First-principles data

Compound & Case & Functional & Zr-Ge internuclear distance [angstrom] & Distance from central Zr to ligand Cl [angstrom] & Cl-Zr-Cl bond angle [°] & ∠Cl–Zr–Ge [°] \\
\hline
gaseous Zr(GeH3)Cl3 & name: trichloro(germyl)zirconium & ωB97X-D3(BJ) & 2.699 & 2.312 & 115 & 103 \\